Calculated properties

PBE0-D3(BJ)//ωB97X-D3(BJ) predicts that the gas-phase dissociation NbO(NH2) → NbO + NH2 (remark: not checked against measurements) has a BDE at 0 K of 3.51 eV. ωB97M-V//ωB97X-D3(BJ) gives the gas-phase dissociation SbH2(iPr) → SbH2 + iPr (remark: not checked against measurements) a BDE at 0 K of 2.10 eV. PBE0-D3(BJ)//ωB97X-D3(BJ) predicts that the dissociation of YCl2(SH) into YCl(SH) and Cl in the gas phase (remark: not checked against measurements) has a BDE at 0 K of 5.30 eV. PBE0-D3(BJ)//ωB97X-D3(BJ) predicts that the removal of NCO from gaseous GeCl3(NCO) to leave GeCl3 (remark: not checked against measurements) has a BDE at 0 K of 3.80 eV. ωB97M-V//ωB97X-D3(BJ) gives the dissociation of SiF2I2 into SiFI2 and F in the gas phase (remark: not checked against measurements) a BDE at 0 K of 6.47 eV. PBE0-D3(BJ)//ωB97X-D3(BJ) predicts that the gas-phase dissociation NiHI → NiH + I (remark: not checked against measurements) has a BDE at 0 K of 2.34 eV. r²SCAN-D4//ωB97X-D3(BJ) predicts that the dissociation of SnBr2I into SnBrI and Br in the gas phase (remark: not checked against measurements) has a BDE at 0 K of 1.72 eV. PBE0-D3(BJ)//ωB97X-D3(BJ) predicts that the dissociation of RuF(CO)4 into Ru(CO)4 and F in the gas phase (remark: not checked against measurements) has a BDE at 0 K of 3.39 eV. CCSD(T)//ωB97X-D3(BJ) gives the dissociation of BiF5 into BiF4 and F in the gas phase (remark: not checked against measurements) a BDE at 0 K of 2.96 eV. CCSD(T)//ωB97X-D3(BJ) gives the dissociation of GeH3I into GeH2I and H in the gas phase (remark: not checked against measurements) a BDE at 0 K of 3.47 eV. B2GP-PLYP-D3(BJ)//ωB97X-D3(BJ) predicts that the dissociation of MoHF3 into MoF3 and H in the gas phase (remark: not checked against measurements) has a BDE at 0 K of 2.38 eV. PBE0-D3(BJ)//ωB97X-D3(BJ) predicts that vapor-phase Ni(OH) splitting into one nickel atom and OH (remark: not checked against measurements; the double hybrid and the other functionals disagree) has a BDE at 0 K of 3.23 eV. ωB97M-V//ωB97X-D3(BJ) gives the dissociation of SiFBrI into SiFI and Br in the gas phase (remark: not checked against measurements) a BDE at 0 K of 1.96 eV. PBE0-D3(BJ)//ωB97X-D3(BJ) predicts that the gas-phase dissociation SeCl(OMe) → Se(OMe) + Cl (remark: not checked against measurements) has a BDE at 0 K of 2.69 eV. B2GP-PLYP-D3(BJ)//ωB97X-D3(BJ) gives the removal of CO from gaseous Ir(SiH3)(CO)3 to leave Ir(SiH3)(CO)2 (remark: not checked against measurements) a BDE at 0 K of 1.74 eV. ωB97M-V//ωB97X-D3(BJ) predicts that the gas-phase dissociation RuCpH(CO)2 → RuCpH(CO) + CO (remark: not checked against measurements; far from the other functionals) has a BDE at 0 K of 2.30 eV. r²SCAN-D4//ωB97X-D3(BJ) predicts that the gas-phase dissociation SiPhCl2 → SiCl2 + Ph (remark: not checked against measurements) has a BDE at 0 K of 2.55 eV. ωB97M-V//ωB97X-D3(BJ) gives the gas-phase dissociation ZrH(NHMe)3 → ZrH(NHMe)2 + NHMe (remark: not checked against measurements) a BDE at 0 K of 4.12 eV. B2GP-PLYP-D3(BJ)//ωB97X-D3(BJ) predicts that the gas-phase dissociation GeH3(NEt2) → GeH3 + NEt2 (remark: not checked against measurements) has a BDE at 0 K of 3.02 eV. B2GP-PLYP-D3(BJ)//ωB97X-D3(BJ) gives the dissociation of FeO(OH)2 into Fe(OH)2 and O in the gas phase (remark: not checked against measurements; the double hybrid and the other functionals disagree; spin-contaminated) a BDE at 0 K of 1.79 eV. r²SCAN-D4//ωB97X-D3(BJ) gives the gas-phase dissociation VO(OiPr)3 → V(OiPr)3 + O (remark: not checked against measurements) a BDE at 0 K of 6.85 eV. PBE0-D3(BJ)//ωB97X-D3(BJ) gives the gas-phase dissociation PbH3 → PbH2 + H (remark: not checked against measurements) a BDE at 0 K of 1.33 eV. B2GP-PLYP-D3(BJ)//ωB97X-D3(BJ) gives the gas-phase dissociation SiI → Si + I (remark: not checked against measurements) a BDE at 0 K of 3.02 eV. PBE0-D3(BJ)//ωB97X-D3(BJ) gives the gas-phase dissociation Me2NNH2 → (CH3)2NNH + H (parent molecule: 1,1-dimethylhydrazine) (remark: not checked against measurements) a BDE at 0 K of 3.21 eV. ωB97M-V//ωB97X-D3(BJ) predicts that the gas-phase dissociation CFClBrI → CClBrI + F (remark: not checked against measurements) has a BDE at 0 K of 4.44 eV. r²SCAN-D4//ωB97X-D3(BJ) predicts that the gas-phase dissociation Zr(OH) → Zr + OH (remark: not checked against measurements; an atom's spin-orbit lowering may be too small) has a BDE at 0 K of 5.18 eV. B2GP-PLYP-D3(BJ)//ωB97X-D3(BJ) predicts that the gas-phase dissociation HNMe2 → CH2NHMe + H (parent molecule: dimethylamine) (remark: not checked against measurements) has a BDE at 0 K of 3.80 eV. PBE0-D3(BJ)//ωB97X-D3(BJ) predicts that the gas-phase dissociation nPrCOOH → nPr + HOCO (parent molecule: butyric acid) (remark: not checked against measurements) has a BDE at 0 K of 3.91 eV. ωB97M-V//ωB97X-D3(BJ) predicts that the gas-phase dissociation ZnMe(hmds) → Zn(hmds) + CH3 (hmds: bis(trimethylsilyl)amido) (remark: not checked against measurements) has a BDE at 0 K of 3.31 eV. r²SCAN-D4//ωB97X-D3(BJ) predicts that the dissociation of OsO2Cl into OsOCl and O in the gas phase (remark: not checked against measurements; includes a large, rough spin-orbit shift) has a BDE at 0 K of 6.37 eV. ωB97M-V//ωB97X-D3(BJ) predicts that the gas-phase dissociation AlMe(hfac) → Al(hfac) + CH3 (hfac: hexafluoroacetylacetonato) (remark: not checked against measurements) has a BDE at 0 K of 3.00 eV. PBE0-D3(BJ)//ωB97X-D3(BJ) predicts that the gas-phase diatomic SiN dissociating to Si + N (parent molecule: silicon mononitride) (remark: not checked against measurements) has a BDE at 0 K of 4.40 eV.